Simulation summary

Crystal	System	Functional	Smallest-magnitude principal value of the ¹³C hyperfine tensor [MHz]	Principal ¹³C hyperfine coupling constant of intermediate magnitude [MHz]	A(¹³C) principal value (largest in magnitude) [MHz]	Core spin-polarisation contribution to the ¹³C Fermi contact term [MHz]
cubic diamond (carbon)	substitutional sulfur impurity paired with a substitutional boron impurity, charge 0, spin 1/2, about Cs symmetry, nucleus: C with 4 C at 1.53 to 1.56 Å, 2.47 Å from the atom with the most spin, mean of 2 alike	DFT-HSE06	40.9	41.7	44.2	1.01
4H-silicon carbide	vanadium atom occupying a silicon lattice site paired with a fluorine atom occupying a carbon lattice site, 4H polytype, charge +3, spin 1/2, on the quasi-cubic site of C and the quasi-cubic site of Si, about C1 symmetry, nucleus: C with 3 Si at 1.86 to 1.92 Å and 1 V at 1.89 Å, 1.89 Å from the atom with the most spin	DFT-HSE06	-15.5	-16.2	-20.8	5.70